With HSE06 hybrid DFT, we obtain for the (100) surface of LaCuAuGe2 (space group I-4m2) (6.4 Å film) a work function of 3.91 eV.